Calculated properties

We ran r²SCAN on B1 O3 P1 Sr3 (space group P63/mmc, no. 194) and found that its energy separation between the two highest valence bands is 0.17 eV.